## gaseous SeI, name: selenium monoiodide
ωB97M-V//ωB97X-D3(BJ) results
Se-centred 4p character of the orbital holding the additional electron in the structurally relaxed anion: 87 %
I-centred 5p character of the orbital holding the additional electron in the structurally relaxed anion: 12 %
root-mean-square radius of the excess electron's orbital at the optimized anion geometry: 1.8 angstrom